Within r²SCAN, As_{Zn} (site 2 of 2) in 4H-zinc monosulfide (1/16 substitution) is found to have a net spin moment of the cell of 1 μB and a largest spin moment on one atom of 0.377 μB. Within r²SCAN, a neutral P vacancy (site 4 of 6) in InAl2P3 [P3m1] (48-atom cell) (remark: doubtful: the moment doesn't fit the electron count, so bands are partly filled on this k-mesh) is found to have a net spin moment of the cell of 0.556 μB and a largest spin moment on one atom of 0.052 μB. Within GGA-PBEsol, V_{Sn}⁰ (6-fold site) in rhombohedral Mn3S2Sn2 [R-3m, no. 166] (periodic cell with 28 atoms) is found to have a net spin moment of the cell of 23.98 μB and a largest spin moment on one atom of 2.047 μB. In substituting for Hf in HfSnO4 [I-4m2] (1 in 5) was studied in r²SCAN, where its net spin moment of the cell equals 1 μB and its largest spin moment on one atom equals 0.172 μB. Within r²SCAN+rVV10, Mo substituting for Rh in ZnRhF6 [R-3] (1 in 4) is found to have a net spin moment of the cell of 2.969 μB and a largest spin moment on one atom of 0.641 μB. Within r²SCAN+rVV10, Co_{Sr}⁰ in melilite-type CoGe2O7Sr2 (periodic cell with 48 atoms) is found to have a net spin moment of the cell of 15 μB and a largest spin moment on one atom of 2.560 μB. Within GGA-PBEsol, Pt_{Mg} (site 2 of 2) in trigonal dimagnesium silicate (Mg2SiO4) [P-3m1, no. 164] (6.25% Pt substitution) is found to have a net spin moment of the cell of 2 μB and a largest spin moment on one atom of 1.214 μB. Within GGA-PBEsol, H substituting for O (next to 2 Zr) in Pb2ZrTiO6 [Cm] (1 in 18) (remark: doubtful: two programs disagree under PBEsol) is found to have a net spin moment of the cell of 0.958 μB. Ru_{Be} in B3 beryllium monosulfide (1/27 substitution) was studied in r²SCAN+D3(BJ)-ATM, where its net spin moment of the cell equals 2 μB and its largest spin moment on one atom equals 1.168 μB. V substituting for Ga in wurtzite GaP [P63mc] (1 in 18) was studied in r²SCAN, where its net spin moment of the cell equals 2 μB and its largest spin moment on one atom equals 1.776 μB. Within DFT-LDA, Bi_{Te} in trigonal Ga3InSe3Te [P3m1, no. 156] (1/4 substitution) (remark: doubtful: the moment doesn't fit the electron count, so bands are partly filled on this k-mesh) is found to have a net spin moment of the cell of 0.556 μB and a largest spin moment on one atom of 0.248 μB. H_{i}⁰ in monoclinic ClCs5F4 [C2/m, no. 12] (periodic cell with 30 atoms) was studied in optB88-vdW (remark: doubtful: the moment doesn't fit the electron count, so bands are partly filled on this k-mesh), where its net spin moment of the cell equals 0.750 μB and its largest spin moment on one atom equals 0.024 μB. Bi_{Se} (site 2 of 3) in monoclinic diarsenic triselenide [P2_1/c, no. 14] (1/24 substitution) was studied in TM, where its net spin moment of the cell equals 1 μB and its largest spin moment on one atom equals 0.349 μB. Within GGA-PBEsol, Ag_{Sn} in orthorhombic strontium tin oxide (SrSnO3) [Imma, no. 74] (25% Ag substitution) (remark: doubtful) is found to have a net spin moment of the cell of 0.166 μB and a largest spin moment on one atom of 0.057 μB. Within r²SCAN+rVV10, Re_{W} in tetragonal tungstia (WO3) [P-42_1m, no. 113] (1/8 substitution) (remark: doubtful: the cell isn't fully relaxed) is found to have a net spin moment of the cell of 0.333 μB and a largest spin moment on one atom of 0.059 μB. Within GGA-PBEsol, As_{S} (site 1 of 3) in hexagonal AlCrLa3S7 [P6_3, no. 173] (1/14 substitution) (remark: doubtful: the moment doesn't fit the electron count, so bands are partly filled on this k-mesh) is found to have a net spin moment of the cell of 6.5 μB and a largest spin moment on one atom of 2.838 μB. Within TASK, S substituting for Si (11-fold site) in Fe3Al2Si3 [P-1] (1 in 12) (remark: doubtful) is found to have a net spin moment of the cell of 2 μB and a largest spin moment on one atom of 0.993 μB. A neutral I vacancy (site 2 of 2) in a sheet of ZrI2 (36-atom cell) was studied in r²SCAN, where its net spin moment of the cell equals 1 μB and its largest spin moment on one atom equals 0.138 μB. Within r²SCAN, P substituting for Se in NaAlSe2 [I-42d] (1 in 16) is found to have a net spin moment of the cell of 1 μB and a largest spin moment on one atom of 0.454 μB. V_{O}⁰ (site 1 of 3) in monoclinic La2O6W [P2_1/c, no. 14] (periodic cell with 36 atoms) was studied in GGA-PBEsol, where its net spin moment of the cell equals 2 μB and its largest spin moment on one atom equals 0.434 μB. Li_{i}⁰ in tetragonal HfO8TiZr2 [P-42m, no. 111] (periodic cell with 24 atoms) was studied in GGA-PBEsol, where its net spin moment of the cell equals 1 μB and its largest spin moment on one atom equals 0.315 μB. Within HSE, N_{C}⁰ in rhombohedral CCrN4Ti4 [R-3m, no. 166] (periodic cell with 40 atoms) is found to have a net spin moment of the cell of 7.417 μB and a largest spin moment on one atom of 2.487 μB. Within r²SCAN+D3(BJ)-ATM, Si_{O} in rhombohedral potassium metaniobate [R3m, no. 160] (1/21 substitution) is found to have a net spin moment of the cell of 2 μB and a largest spin moment on one atom of 0.724 μB. V_{In}⁰ in tetragonal GaInLi2Se4 [I-4, no. 82] (periodic cell with 40 atoms) was studied in WC, where its net spin moment of the cell equals 1 μB and its largest spin moment on one atom equals 0.185 μB.